1. WSnF₅ (C2/c, no. 15): r²SCAN+SOC cell volume per atom 15 Å³/atom
2. Y₃C (010) (Immm, no. 71), 5.0 Å film: HSE06 hybrid DFT WF 2.6 eV